Simulation summary

With r2SCAN, we obtain for CaAuZn2 intermetallic in #63 a formation energy from the elements of -0.48 eV atom⁻¹.
Calculations on La2AuZn intermetallic in #225 with r2SCAN yield a formation energy from the elements of -0.56 eV atom⁻¹.